First-principles data

When AlPd2La2 (space group C2/c) is calculated with DFT (r2SCAN), the ε″ (interband, 0.5 eV) is 75, the ε″ (interband, 0.75 eV) is 55, the ε″ (interband, 1 eV) is 42, the ε″ (interband, 1.25 eV) is 34, the ε″ (interband, 1.5 eV) is 28 and the ε″ (interband, 2 eV) is 16.
We ran DFT (r2SCAN) on Sc4RhCu2Ag (space group R-3m) and found that its ε″ (interband, 0.5 eV) is 65, its ε″ (interband, 0.75 eV) is 26, its ε″ (interband, 1 eV) is 14, its ε″ (interband, 1.25 eV) is 12, its ε″ (interband, 1.5 eV) is 9.5 and its ε″ (interband, 2 eV) is 6.9.
We ran DFT (r2SCAN) on In5ZnY6 (space group Cmmm) and found that its ε″ (interband, 3 eV) is 12 and its ε″ (interband, 5 eV) is 5.6.
We ran DFT (r2SCAN) on Au3Mg5 (space group I4/mcm) and found that its ε″ (interband, 3 eV) is 6.7 and its ε″ (interband, 5 eV) is 2.7.
We ran DFT (r2SCAN) on IrYbGe3 (space group I4mm) and found that its ε″ (interband, 3 eV) is 15 and its ε″ (interband, 5 eV) is 9.4.
When Ag5RhLa6 (space group Cmmm) is calculated with DFT (r2SCAN), the ε″ (interband, 3 eV) is 9.1 and the ε″ (interband, 5 eV) is 5.6.
When InIrTb4 (space group F-43m) is calculated with DFT (r2SCAN), the ε″ (interband, 3 eV) is 14 and the ε″ (interband, 5 eV) is 7.9.
We ran DFT (r2SCAN) on Sc3Ag2In3 (space group P-62m) and found that its ε″ (interband, 0.5 eV) is 64, its ε″ (interband, 0.75 eV) is 33, its ε″ (interband, 1 eV) is 42, its ε″ (interband, 1.25 eV) is 28, its ε″ (interband, 1.5 eV) is 19 and its ε″ (interband, 2 eV) is 17.